First-principles data

| compound | space group | case | functional | remark | result |
|---|---|---|---|---|---|
| Mg2Cd2HgSe5 | Imm2 | - | LDA | - | mean atomic volume 27.0 A^3/atom |
| Sr2Ca2Bi2S | I4/mmm | uniaxially strained by -1.5% along [001] | HSE06 | - | a-axis lattice constant 5.240 Å; unit-cell parameter c 17.16 Å; volumetric mass density 4.973 g/cm3; mean nearest-neighbor separation 2.930 Å; minimum first-shell coordination distance d_min of Bi 3.338 Å; distance from bismuth to the furthest atom in its first coordination sphere 3.778 Å |
| Cu2GeSeTe2 | Cm | - | HSE12s+SOC | - | average DOS within approximately ±0.4 eV of the Fermi level 0.137 states/eV per atom |
| CsAlSi | P-6m2 | - | TASK | doubtful | mh* (harmonic average over directions) 0.537 m0 |